At the RPBE on r2SCAN geometries level, one impact of a neutral 35 eV Ar atom on uncovered amorphous Al₂O₃ surface (incident along the normal, aimed at a point 0.1 Å from the highest Al atom, on a line that passes 0.10 Å from Al 0.5 Å below the top and 1.69 Å from O at the top, slab at 0 K, at the moment of the greatest force on the projectile) (remark: not checked against measurements; one trajectory, not a mean; a learned potential made the glass) shows a potential energy U, with U = 0 for the slab at rest and the projectile infinitely far away of 18.37 eV.
According to RPBE on r2SCAN geometries, one impact of a neutral 25 eV Xe atom on Si(100)-(2×1):F with one F per dimer Si atom (0° incidence (along the normal), aimed 0.1 Å from the top Si atom, passing an F 1.5 Å above the top at 0.59 Å and an Si at the top at 0.10 Å, slab temperature 0 K, at the time the force on the projectile peaks) (remark: not checked against measurements; one trajectory, not a mean) has a potential energy U, with U = 0 for the slab at rest and the projectile infinitely far away of 4.68 eV.
At the r2SCAN+rVV10 on r2SCAN geometries level, one impact of a neutral 15 eV Ar atom on TiN(100) surface without adsorbates (normal incidence, impact parameter 1.08 Å to a topmost N and 1.12 Å to Ti at 0.2 Å below the top, T = 0 K, at maximum force on the projectile) (remark: not checked against measurements; one trajectory, not a mean) shows a potential energy U, with U = 0 for the slab at rest and the projectile infinitely far away of 9.12 eV.
At the RPBE on r2SCAN geometries level, one impact of a neutral 5 eV Cl atom on clean Ru(0001) surface (normal incidence, aimed 0.1 Å from the topmost Ru atom, impact parameters 0.10 Å to top-layer Ru and 1.48 Å to Ru lying 2.0 Å below the top, slab temperature 0 K, at maximum force on the projectile) (remark: not checked against measurements; one trajectory, not a mean) shows a potential energy U, with U = 0 for the slab at rest and the projectile infinitely far away of 3.85 eV.
According to r2SCAN+rVV10 on r2SCAN geometries, one impact of a neutral 50 eV Kr atom on fluorinated m-HfO₂(1̄11) slab with F coverage of 18.3 nm⁻² (0° incidence (along the normal), aimed 0.1 Å from the top Hf atom, passing an F 1.8 Å above the top at 0.54 Å and an Hf at the top at 0.10 Å, slab temperature 0 K, at the time the force on the projectile peaks) (remark: not checked against measurements; one trajectory, not a mean) has a potential energy U, with U = 0 for the slab at rest and the projectile infinitely far away of 18.93 eV.
At the DFT-r2SCAN level, one impact of a neutral 25 eV He atom on bare W(100) (incident along the normal, on a line that passes 0.90 Å from W at the top and 1.31 Å from W 1.5 Å below the top, slab at 0 K, at the moment of the greatest force on the projectile) (remark: not checked against measurements; one trajectory, not a mean) shows a potential energy U, with U = 0 for the slab at rest and the projectile infinitely far away of 19.88 eV.
At the DFT-r2SCAN level, one impact of a neutral 35 eV Ar atom on Cl-dosed clean Cu(111), 9.1 Cl atoms/nm² (normal incidence, b(Cl) = 0.84 Å and b(Cu) = 0.17 Å, with Cl 1.6 Å above and Cu 0.4 Å below the top, Ts = 0 K, taken at maximum projectile force) (remark: not checked against measurements; one trajectory, not a mean) shows a potential energy U, with U = 0 for the slab at rest and the projectile infinitely far away of 13.01 eV.
According to PBEsol on r2SCAN geometries, one impact of a neutral 35 eV Ar atom on uncovered amorphous InGaZnO₄ surface (normal incidence, impact line 0.86 Å from an O atom 2.0 Å below the top and 1.02 Å from a Zn atom 2.0 Å below the top, slab at 0 K, at peak force on the projectile) (remark: not checked against measurements; one trajectory, not a mean; a learned potential made the glass) has a potential energy U, with U = 0 for the slab at rest and the projectile infinitely far away of 18.05 eV.
According to PBEsol on r2SCAN geometries, one impact of a neutral 25 eV Kr atom on half-monolayer O on Mo(110), (2×1) structure with O in threefold-coordinated hollow sites (incident normal to the surface, aimed at a point 0.1 Å from the highest Mo atom, on a line 1.77 Å from O 1.1 Å above the top and 1.78 Å from O 1.1 Å above the top, slab at 0 K, at the time of maximum force acting on the projectile) (remark: not checked against measurements; one trajectory, not a mean) has a potential energy U, with U = 0 for the slab at rest and the projectile infinitely far away of 13.79 eV.
According to RPBE on r2SCAN geometries, one impact of a neutral 25 eV H atom on a-SiO₂ with surface Si–CH₃ groups (4.1 nm⁻²) (incident along the normal, on a line that passes 0.98 Å from H 1.2 Å above the top and 1.54 Å from H 1.4 Å above the top, slab at 0 K, at the moment of the greatest force on the projectile) (remark: not checked against measurements; one trajectory, not a mean; a learned potential made the glass) has a potential energy U, with U = 0 for the slab at rest and the projectile infinitely far away of 10.80 eV.
At the RPBE on r2SCAN geometries level, one impact of a neutral 25 eV Ar atom on MgO(100) surface without adsorbates (incident along the normal, aimed at a point 0.1 Å from the highest Mg atom, on a line that passes 0.10 Å from Mg at the top and 0.09 Å from O 2.1 Å below the top, slab at 0 K, at the moment of the greatest force on the projectile) (remark: not checked against measurements; one trajectory, not a mean) shows a potential energy U, with U = 0 for the slab at rest and the projectile infinitely far away of 11.89 eV.
According to DFT-r2SCAN, one impact of a neutral 50 eV Ar atom on rearranged form of amorphous Si3N4 with NH2 and NH (incident at 55° from the normal, on a line that passes 1.34 Å from H 2.4 Å below the top and 1.36 Å from N 3.0 Å below the top, slab at 0 K, at the moment of the greatest force on the projectile) (remark: not checked against measurements; one trajectory, not a mean; a learned potential made the glass) has a potential energy U, with U = 0 for the slab at rest and the projectile infinitely far away of 22.34 eV.
According to PBEsol on r2SCAN geometries, one impact of a neutral 15 eV Ar atom on freestanding monolayer h-BN (incident along the normal, aimed at a point 0.1 Å from the middle of the widest gap between the top atoms, on a line that passes 1.35 Å from N at the top and 1.38 Å from B at the top, slab at 0 K, at the moment of the greatest force on the projectile) (remark: not checked against measurements; one trajectory, not a mean) has a potential energy U, with U = 0 for the slab at rest and the projectile infinitely far away of 8.18 eV.
According to DFT-r2SCAN, one impact of a neutral 25 eV F atom on single-layer MoS₂ (normal incidence, impact parameters 1.44 Å and 1.89 Å to two topmost S atoms, T = 0 K, at maximum force on the projectile) (remark: not checked against measurements; one trajectory, not a mean) has a potential energy U, with U = 0 for the slab at rest and the projectile infinitely far away of 5.25 eV.
At the DFT-r2SCAN level, one impact of a neutral 25 eV Ar atom on bare Al(111) (incident along the normal, aimed at a point 0.1 Å from the highest Al atom, on a line that passes 0.10 Å from Al at the top and 1.54 Å from Al 2.5 Å below the top, slab at 0 K, at the moment of the greatest force on the projectile) (remark: not checked against measurements; one trajectory, not a mean) shows a potential energy U, with U = 0 for the slab at rest and the projectile infinitely far away of 11.48 eV.
According to PBEsol on r2SCAN geometries, one impact of a neutral 35 eV Ar atom on single-layer WSe₂ (normal incidence, impact parameter 0.51 Å to a topmost Se and 1.48 Å to W at 1.7 Å below the top, T = 0 K, at maximum force on the projectile) (remark: not checked against measurements; one trajectory, not a mean) has a potential energy U, with U = 0 for the slab at rest and the projectile infinitely far away of 20.63 eV.
According to PBEsol on r2SCAN geometries, one impact of a neutral 25 eV H atom on single-layer WS₂ (incident along the normal, aimed at a point 0.1 Å from the highest W atom, on a line that passes 1.77 Å from S at the top and 1.80 Å from S at the top, slab at 0 K, at the moment of the greatest force on the projectile) (remark: not checked against measurements; one trajectory, not a mean) has a potential energy U, with U = 0 for the slab at rest and the projectile infinitely far away of 24.35 eV.